{"formula": "SnGe4Se4Te", "sg": "R3m", "case": "(11-20) surface, 8.0 Å film", "xc": "r2SCAN meta-GGA", "theoretical electronic band gap [eV]": 1.01}
{"formula": "Co3Cr", "sg": "P6_3/mmc, no. 194", "xc": "DFT-LDA", "DOS within ~0.2 eV of E_F [states/eV per atom]": 1.199, "largest atomic spin magnetic moment [Bohr magnetons]": 0.002}
{"formula": "HfO4V", "sg": "P2_1/c, no. 14", "case": "(010) slab, 7.7-Å-thick slab", "xc": "GGA-PBEsol", "remark": "doubtful", "CBM depth below vacuum [eV]": 5.20}
{"formula": "CoRh3Zr4", "sg": "Pm, no. 6", "xc": "HSEsol", "DOS within ~0.4 eV of E_F [states/eV per atom]": 0.454}